Calculated properties

interstitial hydrogen near the interface between amorphous ZrO2 and the underlying amorphous Al2O3, host a-Al2O3, depth from interface 2: 0.3 Å, bonded neighbors: 1 O at q = +1, 2 Zr at q = -1 / HSE06 (remark: one site in one model; a metastable level; the H stays a proton, with its electrons on the stack's own atoms; this method missed its lab check; includes rebonding) / vertical level above valence band of amorphous ZrO2 (charge -1 to 0): 0.30 eV / relaxation energy after the vertical transition (charge -1 to 0): 2.12 eV / mass-weighted displacement ΔQ between the charge states (0/-1): 4.2 amu^½ Å